formula & space group & functional & refractive index n at 589 nm with electron-hole interaction \\
\hline
Ba2BiNbO6 & C2/m & HSE06+BSE & 2.564 \\